Simulation summary

Task: estimate the r²SCAN result for the (10-12) facet of alpha-Si3N4.
Answer: E_surf 2.9 J/m2
Experiment gives Si3N4 (phase not stated) a mean surface energy of 1.8 J/m² (clean powder).

Task: estimate the r2SCAN+rVV10 result for the (11-2) facet of MgCl6 (C2/m).
Answer: E_surf 0.2 J/m2

Task: estimate the r²SCAN result for the (100) facet of spinel Lu2MgSe4.
Answer: E_surf 0.6 J/m2

Q: What does r²SCAN give for the (101) facet of La3B2N5 (P21/c)?
A: The E_surf is 1.2 J/m2.

Task: estimate the r2SCAN+rVV10 result for the (112) surface of CeRu2CP (Cmcm).
Answer: E_surf 1.7 J/m2

Task: estimate the r²SCAN result for the (111) facet of Ti5Ir3 (P4/mmm).
Answer: E_surf 2.2 J/m2

Q: What does r²SCAN give for the (0001) facet of D019 PuGa3?
A: The E_surf is 1.1 J/m2.

Task: estimate the r²SCAN result for the (11-24) surface of BaZrTeO6 (P-31c).
Answer: E_surf 0.8 J/m2